Computed values

| Crystal | Symmetry | Case | Method | Remark | Lowest change in an atom's Voronoi volume from the bulk (at the C core) [%] | Highest change in an atom's Voronoi volume from the bulk (at the C core) [%] |
|---|---|---|---|---|---|---|
| SiC | P63mc | 30° basal-plane Shockley partial, 4H polytype, Burgers vector 1/3⟨1-100⟩, line along ⟨11-20⟩, glide plane (0001), core structure: shuffle set, without the glide set's core column, dipole array with cores 17 Å apart | r²SCAN | not checked against measurements | -3.7 | 36.8 |